{"formula": "FeCu2Al2In2", "sg": "No. 22", "xc": "PET-OMat-S (machine-learned potential)", "energy of mixing from FeCu2Al4 and FeCu2In4 in the I4/mmm structure [meV/atom]": 80.03}